Computed values

| Crystal | Space group | Method | Remark | Result |
|---|---|---|---|---|
| cubic EuCrAmSnO6 | F-43m | HSE06 | - | largest sphere-integrated Eu moment magnitude 6.76 μB; largest sphere-integrated Am moment magnitude 5.92 μB; largest sphere-integrated Cr moment magnitude 2.39 μB |
| Heusler Co2MnSb | - | r2SCAN | - | saturation magnetization 1.31 T; spin polarization at the Fermi level 100 % |
| C19H15BiO4S | P-1 | r2SCAN+rVV10 | - | average H Bader charge 0.06 e; average C Bader charge 0.01 e; average Bi Bader charge 1.55 e; average O Bader charge -1.29 e; average S Bader charge 2.54 e |
| Ba2LuNbO6 | Fm-3m | r2SCAN | - | C11 305 GPa; C12 78.4 GPa; C44 82.6 GPa |
| orthorhombic Sr3Co2Ge7 | Cmmm | r2SCAN | - | N(EF) 0.53 per eV per atom |
| orthorhombic Au5Sn | Cmmm | r2SCAN | - | 450 nm reflectance 60 %; 550 nm reflectance 74 %; 633 nm reflectance 76 %; 650 nm reflectance 76 % |
| ZrRh4Zn2Ge | P4/mmm | r2SCAN | - | electric field gradient (EFG) Vzz at zirconium nuclei 1.48 ×10²¹ V/m²; EFG asymmetry parameter η at the Zr site 0.00; magnitude of the Zr quadrupole coupling constant 6.28 MHz; maximum zirconium nuclear quadrupole resonance (NQR) frequency 1.88 MHz; electric field gradient (EFG) Vzz at rhodium nuclei -2.45 ×10²¹ V/m²; EFG asymmetry parameter η at the Rh site 0.39 |
| monoclinic V3WMo3 | P21/m | r2SCAN | - | E_f -0.11 eV per atom |
| cubic La5Ir3Al2 | I213 | r2SCAN | - | number of electrons in occupied 3p states per Al atom 2.0; Al 3p-band center vs. EF (occupied states) -2.49 eV |
| trigonal AgCuSnF6 | P-31c | HSE06 | - | theoretical Eg 1.25 eV |
| orthorhombic CaPtZn3 | Cmcm | r2SCAN | - | PDOS(EF) of calcium 3d orbitals per eV per atom of Ca 0.41; PDOS(EF) of platinum 5d orbitals per eV per atom of Pt 0.15; PDOS(EF) of zinc 3d orbitals per eV per atom of Zn 0.007 |
| SrLa2In9 | P4/mmm | r2SCAN | - | average Sr Bader charge 1.24 e; average La Bader charge 1.23 e; average In Bader charge -0.41 e |
| Ba3CaLa2Cu6O13 | Cm | r2SCAN | - | C46 -0.7 GPa |
| monoclinic C16H17BrO4 | P21 | r2SCAN+rVV10 | - | E_hull 208 meV per atom; cohesive energy Ec 4.86 eV per atom; density 1.54 g/cm^3 |
| tetragonal Sr2LaMn2O7 | I4mm | r2SCAN+U | - | number of electrons in occupied 2p states per O atom 5.1; O 2p-band center vs. EF (occupied states) -3.43 eV |
| orthorhombic Ba2SnTeS5 | Cmc21 | r2SCAN+rVV10 | - | PDOS(EF) of barium 5d orbitals per eV per atom of Ba 0.023; PDOS(EF) of tin 5s orbitals per eV per atom of Sn 0.13; PDOS(EF) of tin 5p orbitals per eV per atom of Sn 0.11; PDOS(EF) of tellurium 5s orbitals per eV per atom of Te 0.007; PDOS(EF) of tellurium 5p orbitals per eV per atom of Te 0.24; PDOS(EF) of sulfur 3p orbitals per eV per atom of S 0.072 |
| Ta2Pd3Pt2 | C2/m | r2SCAN | - | shortest Pd–Pd distance 2.73 Å; shortest Pt–Pt distance 2.73 Å; nearest-neighbour bond length d(Ta–Pd) 2.74 Å |
| orthorhombic Zn3CoO4 | Pmn21 | r2SCAN+U | - | average Zn Bader charge 1.28 e; average Co Bader charge 1.32 e; average O Bader charge -1.29 e |
| tetragonal Ba2TmO3Cl | P4/nmm | HSE06 | 4f levels left out | theoretical Eg 4.95 eV |
| tetragonal Sr2LaCu3O6 | P4/mmm | r2SCAN+U | - | number of electrons in occupied 2p states per O atom 5.1; occupied O 2p band center relative to the valence band maximum -2.56 eV |
| tetragonal BaAuGa3 | I4mm | r2SCAN | - | real permittivity ε′ at 633 nm -10; ε2 at 633 nm 14 |
| triclinic K2MnSnCl6 | P-1 | HSE06 | - | theoretical smallest direct gap 3.82 eV; theoretical band gap with SOC 3.67 eV |
| hexagonal BaHfSi3O9 | P-6c2 | GW (G₀W₀@r2SCAN) | - | theoretical Eg 7.65 eV |
| tetragonal Ni11Ge2Te4 | P4mm | r2SCAN+rVV10 | - | N(EF) 0.51 per eV per atom |